Calculated properties

At the r²SCAN level, a near-interface Ge dangling bond with three Ge back-bonds at GeO$_{2}$/Ge(001) (1.5 Å into the Ge from interface 2, total charge -1, reaction: Ge-H → bare Ge + H in a nearby bond) (remark: one path at one site in one model; the bonds that change differ from those named; the products have a lower arrangement; only H's modes are counted; not checked against measurements) shows a ZPE correction to E$_{a}$,fwd with ordinary hydrogen (protium) of -0.112 eV, a ZPE correction to the forward barrier (D) of -0.079 eV, a ZPE correction to the reverse activation energy (H) of -0.103 eV, a zero-point energy correction to the reverse barrier for deuterium of -0.073 eV, a zero-point energy contribution to ΔE of reaction, with hydrogen of -0.009 eV and a ZPE(final state) − ZPE(initial state), D isotope of -0.006 eV.

According to r²SCAN, antipolar orthorhombic (Pbca) ZrO2 with Tb on 18.8% of the cation sites and compensating vacancies on 4.69% of the O sites (stress-free, one quasi-random Zr26Tb6O61 cell) (remark: not checked against measurements; the polar phase is strongly distorted; a more distorted form of the stress-free polar phase is lower; the antipolar phase is strongly distorted; a more distorted form of the stress-free antipolar phase is lower) has an energy above the polar orthorhombic phase (Pca2_1) of -11.2 meV per formula unit.

At the transition-state theory on RPBE with PBEsol's prefactor level, a single Ag atom adsorbed on the Pt(111) surface at a biaxial tensile strain of 3% (remark: not checked against measurements) shows a jump rate per path along the easiest diffusion direction at 25 °C of 1.8e+10 s⁻¹ and a jump rate per path along the easiest diffusion direction at 100 °C of 4.6e+10 s⁻¹.

At the rev-vdW-DF2 level, the band of the Si-O stretch of O bonded to Hf and Si (mixed with the bend of OH bonded to Hf and Si; Hf-O stretch of O bonded to Hf and Si; one mode per cell) at the reacting site before the step O-HfCl(OH)2* + H2O → O-Hf(OH)3* + HCl (earlier: HfCl4 binds at O-H and loses Cl as HCl, then H2O replaces the grafted group's Cl with OH, releasing HCl (twice)) on (101)-oriented alpha-cristobalite SiO$_{2}$ with 4.9 Q3 Si-OH surface sites per nm² (1.6 nm² cell) shows a d$_{avg}$ of the bonds involved in the stretching mode of 1.628 Å.

According to r2SCAN + harmonic transition-state theory, I$_{i}$ migration in HfN (space group Fm$\bar{3}$m, cubic) (at rest I takes a site of N and pushes that atom out, under 1 bar of I2, as if the solution stayed dilute and no compound formed) (remark: not checked against measurements; the lowest interstitial has a host atom off its site, which may take a high barrier to reach; the small cell strains the interstitial, raising its energy; the small cell strains the saddle, raising its energy; a lower path may have been missed; reaching this path from the most stable site may cost more) has a log10 P (permeability in atoms/m/s, T = 100 °C) of -222.4, a log10 P (permeability in atoms/m/s, T = 400 °C) of -115.5 and a log10 P (permeability in atoms/m/s, T = 800 °C) of -65.9.

According to r2SCAN+rVV10, a surface Zr atom (bonded to 6 O, and to N of the adsorbate; 1.6 Å below the adsorbate-free surface's top heavy atom) beside intact adsorbed SiH2(NHtBu)2 on hydroxylated monoclinic ZrO2(-111), with 4.5 bridging OH per nm² (coverage 0.75 per nm²) (remark: a bond of the surface opens) has a length of the shortest zirconium–oxygen bond of 2.01 Å, a d$_{max}$(Zr–O) of 2.46 Å and a Zr–N(ads) bond length of 2.51 Å.

At the HISS level, In on Si's site near the interface of amorphous SiO2 on amorphous InGaZnO4 (5.5 Å into the amorphous SiO2 from interface 1, at a site bonded to 4 O, Fermi level at the VBM of amorphous InGaZnO4, against tetragonal In and Si) (remark: one site in one model; a hybrid's energy for a metal is a doubtful reference; not checked against measurements) shows a defect formation energy E$_{f}$ for q = +1 of 7.43 eV, a defect formation energy E$_{f}$ for q = 0 of 8.62 eV and a defect formation energy E$_{f}$ for q = -1 of 9.95 eV.

According to r2SCAN+rVV10, antipolar orthorhombic (Pbca) Hf0.5Zr0.5O2 with Sr on 6.25% of the cation sites and W on 6.25% of the cation sites (stress-free, one quasi-random Hf14Zr14Sr2W2O64 cell) has an average volume per cation of 33.71 Å3.

According to RPBE on r2SCAN geometries, V on W's site in WN (space group Pm-3m) (remark: not checked against measurements) has a heat of solution of vanadium (references: bulk V and bulk W) of -0.63 eV.

According to r2SCAN-D4/SMD//B3LYP-D4, the aqueous cleavage of the Si-Sn bond of SiH2(OH)-SnH3 (a cluster model of SiGeSn) by HF2⁻ (3 further explicit waters, etchant at 1 mol/L, associative path) (remark: this method missed its lab check) has a ΔG(TS5) vs. separated reactants (2 H transfers, 25 °C) of -6.2 kJ mol⁻¹ and a free energy of the product complex with respect to the isolated reactants at 25 °C of -82.1 kJ mol⁻¹.

According to r2SCAN ΔSCF on r2SCAN+rVV10 geometries, a C atom (bonded to 2 H, C and Zn; C-C 1.53 Å, C-Zn 1.99 Å) of intact adsorbed ZnEt2 on clean β-Si$_{3}$N$_{4}$(10$\bar{1}$0) surface (coverage 0.76 per nm²) (remark: not checked against measurements; at best metastable, as a reacted form is lower) has a core-level binding-energy shift of C 1s with respect to C bonded to 2 H, C and Zn in ZnEt2 vapor of -1.64 eV, an initial-state C 1s CLS relative to C bonded to 2 H, C and Zn in gas-phase DEZn of -0.27 eV and a final-state (screening) part of the C 1s shift (relative to C bonded to 2 H, C and Zn in gaseous ZnEt2) of -1.37 eV.

At the r2SCAN+rVV10 level, a single Mg adatom at a B step (with a triangular microfacet) of Rh(111) (remark: the slab's magnetism may be an artefact) shows an energy at the lower step edge relative to the terrace of -0.633 eV.

According to r2SCAN + T-matrix and Boltzmann transport, Cu$_{Ga}$ in GaSb-I (charge -2, no free-carrier scattering, 1e20 defects/cm³, 300 K, relaxation-time approximation) (remark: this method missed its lab check on dopants that give free carriers; the defect's scattering is probably a little low) has a phonon frequency at 50% cumulative lattice thermal conductivity of 1.2 THz and a phonon mean free path at 50% cumulative thermal conductivity of 510 nm.

At the r²SCAN level, an In atom (bonded to 5 O; to 6 O without the defect; 3.90 Å from the defect) at interstitial H (charge -1; as a hydroxyl; nearest metals In at 2.5 Å, In at 2.7 Å, In at 2.8 Å, Ga at 2.8 Å and Ga at 2.9 Å) in amorphous mixed oxide of indium, gallium and zinc in the atomic proportions 10:1:1 (remark: not checked against measurements; a learned potential made the glass; it may ionize in a larger cell; metals trap two of the electrons, and in HSE06 such forms are almost never as stable as charge +1; without the cell's charged background, about 0.2 eV higher per unit of positive charge; with the core hole its sign may differ) shows an initial-state indium 1s core-electron binding energy minus its mean value in the film without defects of 0.21 eV and an In 1s binding energy shift without final-state effects, relative to the same atom in the absence of the defect of 0.30 eV.

According to r2SCAN on HSE06 geometries, Rh$_{Al}$ in alpha-Al$_{2}$O$_{3}$ (charge -2, spin 1, about C3 symmetry, nucleus: Al with 6 O at 1.78 to 2.00 Å, 3.59 Å from the atom with the most spin, mean of 3 alike) (remark: the isotropic part lacks core polarization) has an isotropic hyperfine parameter a for ²⁷Al of 1.46 MHz and a ²⁷Al dipolar hyperfine coupling b (A$_{∥}$ = a$_{iso}$ + 2b) of 0.40 MHz.

At the LDA level, wurtzite-type ZnO containing Al at 4.17% of cation sites and charge-balancing cation vacancies at 2.08% of cation sites (stress-free, one quasi-random Zn45Al2O48 cell, lowest unconstrained path found for polarization reversal in 48 formula units) (remark: not checked against measurements) shows an energy barrier for polarization reversal of 52.9 meV per formula unit.

At the r²SCAN level, an O atom (neighbours Ga at 1.80 Å (which has 3 O), In at 2.10 Å (6 O), In at 2.24 Å (7 O); 2.86 Å from the defect) at an O vacancy with one H 2.4 Å away (charge 0; as H on metal; the missing O was bonded to 2 In and 1 Ga; the metals nearest to the vacant site are Ga at 1.7 Å, In at 2.0 Å, In at 2.6 Å, In at 3.1 Å and Ga at 3.5 Å) in amorphous indium gallium oxide with an atomic In:Ga ratio of 1:2 (remark: not checked against measurements; a learned potential made the glass; this form is never the stable one in HSE06) shows a ¹⁷O a$_{iso}$ of -49.4 MHz, a ¹⁷O hyperfine tensor eigenvalue closest to zero of -38.6 MHz, an intermediate-magnitude principal value of the ¹⁷O hyperfine tensor of -38.7 MHz and a principal ¹⁷O hyperfine coupling constant of largest magnitude of -70.7 MHz.

At the HSE06 ΔSCF on r2SCAN geometries level, the (F$_{O}$–La$_{Hf}$) defect complex in HfZrO$_{4}$ (space group Pc, monoclinic) (polar orthorhombic phase, Hf and Zr in alternate (001) planes, charge -2, on the O site with 2 Zr at 2.04 to 2.16 Å and 1 Hf at 2.13 Å, atom: Zr with 6 O at 2.10 to 2.54 Å and 1 F at 2.17 Å, 2.2 Å from the defect) (remark: such values missed their lab check, which had only other elements) shows a Zr 3d core-level binding energy shift from the defect-free crystal of -2.30 eV.

According to r2SCAN on HSE06 geometries, P on Si's site next to a vacancy of Si in 3C-SiC (space group F-43m) (3C polytype, charge -1, spin 1, about Cs symmetry) (remark: such values missed their lab check; not corrected for spin contamination; values under 150 MHz may be the supercell's) has a ZFS parameter D (spin-spin only) of 2040 MHz and a magnitude of the spin-spin contribution to the fine-structure parameter E of 73 MHz.

At the r2SCAN+rVV10 level, one H2O molecule in amorphous GeO2 (at one cell's lowest site, centred 2.5 Å from the nearest atom of the undisturbed glass, closest contact H to O 2.04 Å, at rest) (remark: a learned potential made the glass) shows a 7th highest harmonic vibrational wavenumber of the guest in the rigid glass of 350 cm^-1, a 8th highest harmonic vibrational wavenumber of the guest in the rigid glass of 210 cm^-1 and a 9th highest harmonic vibrational wavenumber of the guest in the rigid glass of 160 cm^-1.

At the HSE level, fluorine incorporated in place of oxygen in an amorphous oxide of In, Ga and Zn in the atomic ratio 1:3:6 (Fermi level at the conduction band minimum, against ½F2 and ½O2) (remark: a learned potential made the glass; not checked against measurements) shows a standard deviation of the formation energy over sites, charge state +1 of 0.29 eV.

According to HSE06+rVV10 on r2SCAN+rVV10 geometries, one Hf atom on free-standing monolayer 1H-MoS2 with Re in place of one Mo (remark: the same calculation in r2SCAN+rVV10 missed its lab check; a lower state that displaces an atom of the sheet isn't counted) has an E$_{sheet}$ + E$_{free}$ atom − E$_{sheet}$+atom at the most stable site of 4.68 eV and a ΔE at the most stable site, relative to an adatom on the defect-free sheet of -2.04 eV.

At the G0W0@ωB97X-D3(BJ)//ωB97X-D3(BJ) level, gaseous SiPh(OMe) (name: methoxo(phenyl)silicon) shows a BE of occupied level 1 (levels counted from the highest, degeneracies grouped) of 8.4 eV, a BE of occupied level 2 (levels counted from the highest, degeneracies grouped) of 9.3 eV, a BE of occupied level 3 (levels counted from the highest, degeneracies grouped) of 11.5 eV, a BE of occupied level 4 (levels counted from the highest, degeneracies grouped) of 11.5 eV, a BE of occupied level 5 (levels counted from the highest, degeneracies grouped) of 12.2 eV and a BE of occupied level 6 (levels counted from the highest, degeneracies grouped) of 12.6 eV.

At the r2SCAN+rVV10 level, the removal of one surface atom as NbCl(g) on initially bare NbN(100) with 1.3 N per nm² removed and 3 Cl put in place of each (0.78 nm² cell) (remark: not checked against measurements; an upper bound) shows a ΔE$_{removal}$ at the most favorable site found, with any ligands drawn from the surface of 7.94 eV.